K4PbP2 (R-3m)
functional: SevenNet-l3i5 (machine-learned potential)
lowest optical phonon at the zone centre (negative if imaginary): -55.57 cm⁻¹

La2Co3Ni9P7 (P-6)
functional: PBE
energy of formation: -0.72 eV per atom